According to PBEsol on HSE06 geometries, the complex formed by a zinc-for-aluminum substitution and a carbon-for-aluminum substitution in alpha-alumina (charge +1, spin 1/2, about C1 symmetry, nucleus: C with 3 O at 1.28 to 1.30 Å, part of the defect, 2.83 Å from the atom with the most spin) has a carbon-13 contact hyperfine coupling of -0.17 MHz, an anisotropic ¹³C HFC A_aniso (A∥ = A_iso + 2A_aniso) of 0.52 MHz and a Voronoi spin population of the atom of 0.000 electrons.